First-principles data

PBEsol predicts that Si: the Si(001) surface with 1 B, 1 P and 1 H added, and 1 Si removed, structure 7e01d6 has an energy difference ΔE with respect to the starting configuration of -0.23 eV.